Task: estimate the r2SCAN meta-GGA result for ErWC$_{2}$ [Pnma].
Answer: V$_{zz}$ at the W nucleus 20.4 ×10²¹ V/m² and EFG asymmetry parameter η at the W site 0.42

Task: estimate the r²SCAN+rVV10 result for Cs$_{2}$KBiCl$_{6}$ [P2$_{1}$/c].
Answer: V$_{zz}$ at the Cs nucleus 2.89 ×10²¹ V/m², EFG asymmetry parameter η at the Cs site 0.72, magnitude of the Cs quadrupole coupling constant 0.240 MHz, highest ν$_{NQR}$(Cs) 0.049 MHz, V$_{zz}$ at the K nucleus -0.32 ×10²¹ V/m² and EFG asymmetry parameter η at the K site 0.52